Within HSE06, an yttrium substitutional on carbon in Si$_{2}$CN$_{4}$ (silicon carbodiimide nitride) [Aea2] is found to have a closest yttrium–nitrogen distance, charge state 0 of 2.00 angstrom, an off-center distance of the Y dopant, charge state 0 of 1.73 angstrom, a closest yttrium–nitrogen distance, charge state -1 of 1.99 angstrom and an off-center distance of the Y dopant, charge state -1 of 1.80 angstrom.